{"formula": "TaMo₃", "sg": "No. 74", "xc": "r2SCAN", "magnetic moment [Bohr magnetons per atom]": 0.0}
{"formula": "Ga₁₂O₁₇F", "sg": "No. 8", "xc": "r2SCAN", "magnetic moment [Bohr magnetons per atom]": 0.0}
{"formula": "TaReP₂", "sg": "No. 187", "xc": "r2SCAN", "magnetic moment [Bohr magnetons per atom]": 0.0}
{"formula": "Be₅Ga₂N₂S₅", "sg": "No. 160", "xc": "r2SCAN", "magnetic moment [Bohr magnetons per atom]": 0.0}
{"formula": "PtSiS", "sg": "Pbca", "xc": "r2SCAN+rVV10", "magnetic moment [Bohr magnetons per atom]": 0.0}
{"formula": "ordered HfTe₀.₅Se₁.₅", "sg": "No. 6", "xc": "r2SCAN", "magnetic moment [Bohr magnetons per atom]": 0.0}
{"formula": "Li₅Ag(PO₄)₂", "sg": "No. 6", "xc": "r2SCAN", "magnetic moment [Bohr magnetons per atom]": 0.0}
{"formula": "Ti4TaNb2C2N5", "sg": "R-3m", "xc": "r2SCAN", "magnetic moment [Bohr magnetons per atom]": 0.0}